Calculated properties

When a neutral O vacancy in Ru7IrO16 (Immm) (O-rich) is calculated with r2SCAN, the defect formation enthalpy ΔHf is 3.95 eV. When a neutral N vacancy in SrHfAsN (P4/nmm) (N-rich) is calculated with r2SCAN, the defect formation enthalpy ΔHf is 4.01 eV. When a neutral O vacancy in LaIn3(BO3)4 (R32) (O-rich) is calculated with r2SCAN, the defect formation enthalpy ΔHf is 5.48 eV. When a neutral O vacancy in Ba3Bi4O12 (Im-3m) (O-rich) is calculated with r2SCAN, the defect formation enthalpy ΔHf is 1.38 eV. We ran r2SCAN on a neutral Se-site vacancy in As₂SeSr₂Th (P3̄m1) (Se-rich limit) and found that its defect formation enthalpy ΔHf is 4.65 eV. We ran r2SCAN on a neutral O-site vacancy in HgO₁₄Pb₃Ru₄ (C2) (O-rich limit) and found that its defect formation enthalpy ΔHf is 1.17 eV. When a neutral O vacancy in BaLaMgAsO6 (F-43m) (O-rich) is calculated with r2SCAN, the defect formation enthalpy ΔHf is 4.42 eV. We ran r²SCAN+rVV10 on a neutral Te-site vacancy in BiLaSr₄Te₄ (I4/m) (Te-rich limit) and found that its defect formation enthalpy ΔHf is 4.68 eV. We ran r2SCAN on a neutral S-site vacancy in AsDy₅S₅ (C2/m) (S-rich limit) and found that its defect formation enthalpy ΔHf is 4.98 eV. When a neutral N-site vacancy in N₁₇O₇SbZr₁₅ (P1) (N-rich limit) is calculated with r2SCAN, the defect formation enthalpy ΔHf is 1.21 eV. When a neutral Pt-site vacancy in BePt₅Ta (P4/mmm) (Pt-rich limit) is calculated with r2SCAN, the defect formation enthalpy ΔHf is 1.32 eV. When a neutral Fe vacancy in FeIr2 (Immm) (Fe-rich) is calculated with r2SCAN, the defect formation enthalpy ΔHf is 2.09 eV. When a neutral O-site vacancy in Ca₄O₁₉Ru₆ (I23) (O-rich limit) is calculated with r2SCAN, the defect formation enthalpy ΔHf is 1.55 eV. We ran r2SCAN on a neutral N vacancy in Zr13Ta3N16 (Pm-3m) (N-rich) and found that its defect formation enthalpy ΔHf is -0.12 eV. We ran r2SCAN on a neutral N-site vacancy in Hf₅N₄Sc (C2/m) (N-rich limit) and found that its defect formation enthalpy ΔHf is 4.20 eV. When a neutral O vacancy in NaMn3O7 (R-3) (O-rich) is calculated with r2SCAN, the defect formation enthalpy ΔHf is 1.14 eV.